crystal; symmetry; case; theory; result
Mg₂SSe; P3m1; -; DFT-PBE; lowest optical phonon at the zone centre (negative if imaginary) 73.21 cm⁻¹
RuRhAl₂; P4/mmm; under uniaxial strain of +2% in the [110] direction; DFT-PBE; lowest optical phonon at the zone centre (negative if imaginary) 125.6 cm⁻¹
Na₂Be₂O₃; P2₁/c; sheared by +2.25% between the [001] and [010] axes; CHGNet 0.3.0 (machine-learned potential); lowest optical phonon at the zone centre (negative if imaginary) 108.6 cm⁻¹
TaNbSb2; C2; -; PET-OMat-S+D3(BJ) (machine-learned potential); lowest optical phonon at the zone centre (negative if imaginary) 62.73 cm⁻¹
Sr2PbZrO6; Fm-3m; -; DFT-PBEsol; lowest optical phonon at the zone centre (negative if imaginary) -188.4 cm⁻¹
Ag3VO4; C2/c; -0.75% biaxial strain in the (001) plane; DFT (r2SCAN); "lowest optical phonon at the zone centre (negative if imaginary) 40.16 cm⁻¹; mean electronic relative permittivity 5.762; long-wavelength refractive index (mean over directions) 2.400"
ReMoS4; P-6m2; -; PBE+D3(BJ); lowest optical phonon at the zone centre (negative if imaginary) 36.39 cm⁻¹
NiCuAl₂; P4/mmm; +0.5% (100) biaxial strain; MACE-MPA-0 (machine-learned potential); lowest optical phonon at the zone centre (negative if imaginary) 131.5 cm⁻¹
MoWO₆; P4/mmm; -; DFT (LDA); lowest optical phonon at the zone centre (negative if imaginary) -627.2 cm⁻¹
Au₂AgSn₂; I4₁/amd; -; SevenNet-0 (machine-learned potential); lowest optical phonon at the zone centre (negative if imaginary) -28.85 cm⁻¹
Ga₂SeS; R3m; -; PBEsol+D3(BJ); lowest optical phonon at the zone centre (negative if imaginary) 61.55 cm⁻¹
tin disulfide (SnS₂); -; sheet; DFT-PBEsol; lowest optical phonon at the zone centre (negative if imaginary) 197.8 cm⁻¹